Simulation summary

film of ZnAl2Te4(100) on GaP(100)
functional: r²SCAN+rVV10
shortest distance across: 2.26 Å

film of Co2FeGa(100) on MgIn2S4(100)
functional: r²SCAN+rVV10
shortest distance across: 2.15 Å
interface dipole: -1.74 eV

film of Mn2Au(001) on OsSb2(101)
functional: r²SCAN+rVV10
shortest distance across: 2.55 Å
interface dipole: -0.96 eV

Fd-3m ZrW2(110) on F-43m BN(110)
functional: r²SCAN+rVV10
shortest distance across: 2.05 Å
interface dipole: -1.15 eV

P-3m1 Ni2In3(10-10) on Fm-3m Rb2Te(111)
functional: r²SCAN+rVV10
shortest distance across: 2.95 Å
interface dipole: 2.48 eV

R-3m Y2C(0001) on R3c BaB2O4(11-20)
functional: r²SCAN+rVV10
shortest distance across: 2.34 Å
interface dipole: 3.91 eV

film of ZnSe(100) on ZnGeAs2(100), lattice match 2
functional: r²SCAN+rVV10
shortest distance across: 2.38 Å

film of CuAl2(110) on AlPO4(0001)
functional: r²SCAN+rVV10
shortest distance across: 1.82 Å
interface dipole: -1.25 eV

film of Ti(0001) on MgPSe3(0001)
functional: r²SCAN+rVV10
shortest distance across: 2.40 Å
interface dipole: -0.96 eV

film of Ti5Si4(100) on LuVO4(100)
functional: r²SCAN+rVV10
shortest distance across: 1.72 Å
interface dipole: -0.96 eV

film of Zr3Ge(110) on rhombohedral MoS2(0001)
functional: r²SCAN+rVV10
shortest distance across: 2.45 Å
interface dipole: -1.15 eV

film of Ni3Se2(01-12) on SrO2(001)
functional: r²SCAN+rVV10
shortest distance across: 3.07 Å
interface dipole: 0.16 eV

film of SrAg5(10-10) on SrZn2P2(0001)
functional: r²SCAN+rVV10
shortest distance across: 2.52 Å
interface dipole: -0.94 eV

film of LaZn(100) on NdSF(001)
functional: r²SCAN+rVV10
shortest distance across: 2.86 Å
interface dipole: -1.51 eV

film of Ga(001) on K2PdCl6(111)
functional: r²SCAN+rVV10
shortest distance across: 2.29 Å
interface dipole: -1.66 eV

film of fcc Co(100) on cubic ZnS(100)
functional: r²SCAN+rVV10
shortest distance across: 2.23 Å
interface dipole: -2.12 eV

P6/mmm SrAg5(11-21) on P21/m ZrS3(001)
functional: r²SCAN+rVV10
shortest distance across: 2.58 Å
interface dipole: -1.39 eV

film of TmMg(110) on Cs2ZrCl6(110)
functional: r²SCAN+rVV10
shortest distance across: 2.60 Å
interface dipole: 0.35 eV

film of Cr(111) on Bi2O3(10-1)
functional: r²SCAN+rVV10
shortest distance across: 1.87 Å
interface dipole: 0.70 eV

Pm-3m RuAl(100) on Fm-3m Li2S(111)
functional: r²SCAN+rVV10
shortest distance across: 2.39 Å
interface dipole: 2.38 eV

film of ScAl3(100) on YNiBi(100)
functional: r²SCAN+rVV10
shortest distance across: 2.38 Å
interface dipole: 0.77 eV

film of PdTe(10-10) on RbTmS2(10-14)
functional: r²SCAN+rVV10
shortest distance across: 3.43 Å
interface dipole: 0.65 eV

F-43m CdSe(100) on I-42d ZnSnSb2(100), fit 3
functional: r²SCAN+rVV10
shortest distance across: 2.61 Å

P63/mmc Ti(0001) on P-1 Mg2V2O7(010)
functional: r²SCAN+rVV10
shortest distance across: 1.90 Å
interface dipole: -0.10 eV